Computed values

Task: estimate the r2SCAN+D3(BJ) result for a (0 1 0)-oriented Cd4ZnS4Se surface (#44) (6.1 Å thin film).
Answer: conduction band minimum below the vacuum level 3.92 eV

Q: What does DFT (LDA) give for a (0 1 0)-oriented SrNiF4 surface (#36) (7.2 Å thin film) (remark: not the ground state)?
A: The conduction band minimum below the vacuum level is 5.05 eV.

Q: What does DFT-PBEsol give for the (0 1 0) face of calcium metaniobate (CaNb2O6) (#12) (5.7 Å thin film)?
A: The conduction band minimum below the vacuum level is 3.16 eV.

Q: What does N12-SX give for a (11-20)-oriented KCdSbCl6 surface (#149) (6.8 Å thin film)?
A: The conduction band minimum below the vacuum level is 3.00 eV.

Q: What does r2SCAN+rVV10 give for the (10-10) surface of Na3LaCl6 (R-3) (8.1 Å film)?
A: The conduction band minimum below the vacuum level is 3.03 eV.

Q: What does DFT-PBEsol give for the (001) surface of AuCuSeS3 (P21/m) (22.9 Å film)?
A: The conduction band minimum below the vacuum level is 4.62 eV.

Q: What does HSEsol give for a (1 0 1)-oriented Zn2GeTe4 surface (#121) (10.6 Å thin film)?
A: The conduction band minimum below the vacuum level is 3.99 eV.

Task: estimate the DFT-HSE06 result for the Pb_{Sc} defect in a sheet of scandium thiophosphate (ScPS4) (1/6 substitution).
Answer: conduction band minimum below the vacuum level 6.19 eV

Task: estimate the DFT-PBEsol result for a (1 0 0)-oriented MgPbSe2 surface (#12) (4.0 Å thin film).
Answer: conduction band minimum below the vacuum level 2.74 eV

Q: What does optB88-vdW give for the (110) surface of Rb2Te5 (C2/m) (20.2 Å film)?
A: The conduction band minimum below the vacuum level is 2.96 eV.

Task: estimate the r2SCAN+rVV10 result for a sheet of TaOI2 (C2/m) (2 layers).
Answer: conduction band minimum below the vacuum level 4.04 eV

Task: estimate the N12 result for a (1 1 0)-oriented Ca2CdAsBi surface (#36) (8.6 Å thin film).
Answer: conduction band minimum below the vacuum level 2.49 eV

Task: estimate the mBEEF result for a (11-20)-oriented KTlCl2 surface (#160) (8.7 Å thin film).
Answer: conduction band minimum below the vacuum level 1.76 eV

Task: estimate the DFT-HSE06 result for the (11-20) surface of Cd3Hg2STe4 (R3m) (6.8 Å film).
Answer: conduction band minimum below the vacuum level 3.75 eV

Q: What does HISS give for a (1 0 0)-oriented SrAgTeF surface (#129) (6.4 Å thin film)?
A: The conduction band minimum below the vacuum level is 2.45 eV.

Task: estimate the HISS result for a (100) film of BaNiO2 (about 14 Å thick).
Answer: conduction band minimum below the vacuum level 3.07 eV

Q: What does mBEEF give for the (110) surface of zinc-blende InP (F-43m) (6.2 Å film)?
A: The conduction band minimum below the vacuum level is 4.56 eV.
Experiment gives it an electron affinity of 4.38 eV (single crystal, (110) face, photoelectric threshold minus gap).

Task: estimate the DFT-PBEsol result for a (11-20)-oriented Mg2Zn3S3Te2 surface (#160) (6.1 Å thin film).
Answer: conduction band minimum below the vacuum level 3.35 eV

Task: estimate the PBEsol+D3(BJ)+SOC result for the Br_{I} defect in a sheet of thorium nitride iodide (ThNI) (12.5% Br-doped).
Answer: conduction band minimum below the vacuum level 3.26 eV

Q: What does HSE12 give for the (010) surface of InAl4As3Sb2 (Cm) (6.3 Å film)?
A: The conduction band minimum below the vacuum level is 4.69 eV.

Task: estimate the HSE12+SOC result for the (1 0 0) face of niobyl arsenate (NbAsO5) (#85) (9.9 Å thin film).
Answer: conduction band minimum below the vacuum level 4.76 eV

Q: What does TM give for a (11-20)-oriented GaAl3P3As surface (#156) (9.7 Å thin film)?
A: The conduction band minimum below the vacuum level is 3.89 eV.

Q: What does DFT-r2SCAN give for a (0 1 0)-oriented Ge2Sb2SeTe4 surface (#8) (5.9 Å thin film)?
A: The conduction band minimum below the vacuum level is 3.79 eV.

Task: estimate the DFT-HSE06 result for the (100) surface of Cd3Zn3S4Se2 (C2) (18.1 Å film).
Answer: conduction band minimum below the vacuum level 3.96 eV